Computed values

compound; space group; system; theory; V/N [Å^3/atom]
monoclinic PtAg2Au2; P2/m; (1,1) superlattice; EAM (force field); 16.3